Calculations on an ordered monolayer of the carboxylic acid C7H6O2 (R-COOH → RCOO* + ½ H2, R = phenyl) on bare (111)-oriented copper surface (4.55 molecules per nm², 2 per cell) with rev-vdW-DF2 (remark: this kind of calculation missed its lab check; such tilts were far too large) yield an average cant angle of the tails, measured from the surface normal of 6 °.